Calculated properties

HSE06@PBE gives an ultrathin sheet of HfS2Se2Zr (remark: doubtful) an electron affinity of 4.73 eV. PBEsol gives an ultrathin sheet of B2NP (+0.8% uniaxial strain along a shortest lattice vector) an electron affinity of 3.26 eV. PBE gives a sheet of WMoO6 (remark: doubtful) an electron affinity of 6.88 eV. RPBE gives an ultrathin sheet of AuBr an electron affinity of 2.99 eV. LDA gives an ultrathin sheet of GeSe an electron affinity of 3.53 eV. PBE predicts that an ultrathin sheet of MoSe2 has an electron affinity of 3.89 eV. HSE06@PBE gives an ultrathin sheet of In2SeTe (remark: doubtful) an electron affinity of 4.31 eV. PBEsol gives a sheet of BiSb5Se3Te6 (+1.5% uniaxial strain along a shortest lattice vector, other dimensions held) an electron affinity of 4.55 eV. PBE+D3 predicts that an ultrathin sheet of SSeSn (+6% biaxial strain in its plane) (remark: doubtful) has an electron affinity of 5.40 eV. PBEsol predicts that an ultrathin sheet of Al2SeTe (remark: doubtful) has an electron affinity of 3.73 eV. PBEsol predicts that a sheet of Sb2SeTe2 (remark: doubtful) has an electron affinity of 4.15 eV. LDA predicts that an ultrathin sheet of MoTe4W (+0.75% biaxial strain in its plane) has an electron affinity of 3.94 eV. PBEsol gives an ultrathin sheet of BiSbSe3 an electron affinity of 5.00 eV. PBE gives an ultrathin sheet of SSe3W2 (remark: doubtful) an electron affinity of 3.48 eV. HSE06 predicts that an ultrathin sheet of InSbSe2Te (remark: doubtful) has an electron affinity of 4.48 eV. PBEsol gives an ultrathin sheet of PtSe2 an electron affinity of 4.34 eV. PBEsol predicts that an ultrathin sheet of FeGa2Li3S6 (remark: not the ground state) has an electron affinity of 6.08 eV. PBE0@PBE gives an ultrathin sheet of GaInS2 (remark: doubtful) an electron affinity of 3.50 eV. PBEsol gives an ultrathin sheet of Cd2SSe (remark: doubtful) an electron affinity of 4.73 eV. PBE0@PBE predicts that an ultrathin sheet of Ge2SSe has an electron affinity of 2.81 eV. PBEsol gives an ultrathin sheet of CdMoO6Se an electron affinity of 5.11 eV. PBE+U predicts that an ultrathin sheet of BrClCu has an electron affinity of 5.70 eV. HSEsol gives a sheet of AlBr3 an electron affinity of 2.59 eV. r²SCAN predicts that an ultrathin sheet of PbSe has an electron affinity of 2.93 eV.